Computed values

Calculations on a sheet of 6R-TaS2 in R3m (3 layers) with PBE+D3(BJ) yield a mean distance to the nearest neighbour of 2.466 Å, a height between the outermost atoms of 14.71 Å and a mean spacing of the layers of 5.803 Å.
With WC, we obtain for Br₆Cs₂GePb in I4/m (remark: doubtful: it includes the strain energy of another functional's geometry) an energy of mixing from CsPbBr3 and CsGeBr3 in the I4/mcm structure of 5.938 meV/atom.
With PBEsol, we obtain for a neutral silicon monovacancy (site 8 of 8) in GeSi₂ in Cm (36-atom simulation cell) a mean outward shift of the defect site's first shell of neighbours of -0.215 Å and a largest shift of a host atom of 0.344 Å.
With PBEsol, we obtain for the (11-20) surface of LiGaTe2 in R3m (8.7 Å film) a surface energy of 0.2 J/m2.
With PBE+D3(BJ), we obtain for an iron-on-molybdenum substitution (site 3 of 4) in ordered MoS₁.₂₅Se₀.₇₅ in P3m1 (substitution level 1/12) a substitution energy of 2.9 eV.
With r2SCAN, we obtain for the (010) surface of LiZrNbCu in Pmm2 (10.9 Å film) a density of states within about 0.2 eV of the Fermi level of 0.873 states/eV per atom.
With PBE, we obtain for HfZrSiGeO8 in I-4 a mean electron mass of 1.52 m_e.
Measurements on In (tetragonal, I4/mmm) find a work function of 4.12 eV. Calculations on an In(0 0 1) slab in I4/mmm (thickness t = 11.2 Å) with vdW-DF-cx yield a work function of 4.1 eV.
Calculations on InGaSe2 in R3m with PET-MAD-S 1.6+D3(BJ) (machine-learned potential) yield a volume of 27 Å³/atom.
With MACE-MPA-0 (machine-learned potential), we obtain for a neutral hafnium monovacancy (site 1 of 2) in ordered Hf₀.₆Zr₀.₄N in R3̄m (30-atom cell, chemical potentials of the pure elements) a defect formation energy of 2.3 eV.
Calculations on a chlorine-on-nitrogen substitution (site 1 of 4) in Hf₆N₇Zr in C2/m (x_Cl = 14.3%) with LAK yield a density of states within about 0.4 eV of the Fermi level of 0.258 states/eV per atom.
With PBE, we obtain for O substituting for C (next to 6 Mo) in WMo3C4 in P-6m2 (1 in 12) a density of states within about 0.4 eV of the Fermi level of 0.169 states/eV per atom.
Calculations on a C₃HfVW(112̄0) slab in P3m1 (thickness t = 9.4 Å) with PBE yield a mean distance to the nearest neighbour of 2.042 Å, a distance between the film's outermost nuclei of 8.050 Å and a shortest distance between two atoms of 1.843 Å.
With LDA, we obtain for SSb₆Te₈ in P1̄ (remark: doubtful: the k-points may have missed a band edge, or a crossing of bands) a calculated gap between filled and empty levels of 0.159 eV.
With PBE, we obtain for a CuP₃Si₂(112̄0) slab in P3m1 (thickness t = 7.5 Å) a surface energy of 0.5 J/m2.
With MACE-MPA-0 (machine-learned potential), we obtain for TaW2ZrSeS7 in Pm (remark: doubtful: it includes the strain energy of another functional's geometry) an energy of mixing from TaW2ZrS8 and TaW2ZrSe8 in the Pmm2 structure of 0.131 meV/atom.